Within r2SCAN, a Nb dopant on a Si site (NbSi) in zincblende GeSi (ordered configuration, -1 charge state, 2 unpaired spins) is found to have a Nb–Ge distance to the 4 nearest Ge neighbors of 2.53 angstrom and a harmonic niobium–germanium stretch constant for the 4 closest germanium atoms of 9.3 eV/Å².